DFT results

Crystal & System & Functional & Remark & Ea along the proposed path (from the adsorbed reactant) [eV] & Energy of the highest point on the proposed reaction path with respect to the isolated adsorbed products [eV] \\
\hline
dissociation of adsorbed HCOOH into adsorbed CHOH and O on F-precovered Mo(110) (10.7 F atoms per nm²) & surface cell area 1.12 nm² & optB88-vdW//rev-vdW-DF2 & the same calculation in rev-vdW-DF2 missed its lab check on clean surfaces' barriers; the layer rearranges into a higher form than its reference, and a lower one may exist; the layer has a lower arrangement that the search missed; the barrier may be far too high, as the top wasn't joined to the reactant; no saddle, as the path falls straight to the products & 0.42 & 1.50 \\